Computed values

| compound | symmetry | system | theory | remark | theoretical VBM–CBM gap [eV] | lab value |
|---|---|---|---|---|---|---|
| BeGePAs | R3m | - | PBEsol | - | 0.0 | - |
| (101)-oriented Sc$_{2}$BiO$_{4}$Br surface | P4/mmm | 7.2 Å film | r2SCAN | - | 3.2 | - |
| AgAlCl$_{4}$ | C2/m | 2D form, 2 layers | HSE06@PBE | - | 4.7 | - |
| InGaS2 | R3m | - | HSE06@PBE | - | 1.8 | - |
| (110)-oriented B3 AlP surface | - | 3.9 Å film | PBE | - | 2.3 | bulk AlP (zincblende, F-43m): band gap 2.45 eV (298 K, indirect) |
| (11$\bar{2}$0)-oriented GaAl$_{2}$Sb$_{3}$ surface | P3m1 | 8.8 Å film | PBE | - | 0.7 | - |
| HfSiO$_{4}$ | I4$_{1}$/amd | - | HSE06@PBE | - | 7.5 | HfSiO4 (amorphous): band gap 6.0 eV |
| (010)-oriented YScInN$_{3}$ surface | Imm2 | 9.5 Å film | r2SCAN | - | 1.7 | - |
| rhombohedral MoS$_{2}$ | - | 2D form, 2 layers | rev-vdW-DF2 | - | 1.2 | - |
| (10$\bar{1}$0)-oriented 211 MAX phase V$_{2}$AlC surface | - | 7.5 Å film | r2SCAN | - | 0.0 | bulk V2AlC (MAX phase, P63/mmc): band gap 0 eV (a metal, no gap) |
| SnSb$_{2}$S$_{2}$Te$_{2}$ | R3m | 2D form, 2 layers | HSE06 | doubtful: the step to a band edge, which was taken from another method's bands, may not hold here | 0.3 | - |
| (110)-oriented cubic BAs surface | - | 5.1 Å film | HSE03 | - | 0.0 | BAs (cubic, F-43m): band gap 2.1 eV (single crystal, (110) face, approximate, interior of cleaved surface, p-type, possible tip-induced band bending, scanning tunnelling spectroscopy) |
| In$_{3}$Ga$_{5}$As$_{8}$ | Amm2 | - | HSE03 | - | 0.9 | - |
| (10$\bar{1}$0)-oriented wurtzite GaN surface | - | 11.2 Å film | HSE06@PBE | - | 2.6 | bulk GaN (wurtzite, P63mc): band gap 3.44 eV (300 K) |
| (11$\bar{2}$0)-oriented LaYAl$_{6}$ surface | P$\bar{6}$m2 | 12.9 Å film | PBEsol | - | 0.0 | - |
| (010)-oriented GeSiO$_{4}$ surface | Cmmm | 15.3 Å film | HSE03 | - | 3.8 | - |